DFT results

We ran DFT-r2SCAN on substitutional palladium on the nickel site (site 2 of 3) in B1 Fe1 Ni1 (Amm2) (1 in 8) and found that its electronic density of states near the Fermi level (within about 0.4 eV) is 0.576 states/eV per atom, its spin polarization near the Fermi level is -51.41 %, its net spin magnetization integrated over the cell is 21.31 μ_B and its highest spin magnetic moment among all atomic sites is 2.572 μ_B.
When F12 Mg4 Na3 Rb1 (Im-3m) is calculated with SevenNet-0 (machine-learned potential), the volume is 13 A^3/atom.
We ran DFT-PBE on a Ba1 F1 P1 Zn1(100) slab (P4/nmm) (8.3 Å film) and found that its computed band gap is 1.2 eV.
We ran DFT-r2SCAN on an ultrathin sheet of S2 Se4 Sn3 (C2/m) (1 layer) and found that its valence band maximum below the vacuum level is 6.4 eV.
When an ultrathin sheet of Mo1 S1 Se1 (C2/m) (1 layer) is calculated with r²SCAN+D3(BJ), the cleaving energy is 0.4 J m-2.
When As1 Ga1 Hf1 Ni2 (I4mm) is calculated with DFT-PBEsol, the volume is 14 A^3/atom.
When Mo1 Pt1 Te8 W2 (Pm) is calculated with PBE+D3(BJ), the enthalpy of formation is -0.1 eV per atom.
We ran DFT-PBE on Cd2ZnHgSSe3 (Pm) and found that its enthalpy of formation is -0.5 eV per atom.